formula, space group, method, calculated minimum vertical band gap [eV]
CdHg3ZnS5, R3m, DFT-HSE06, 0.919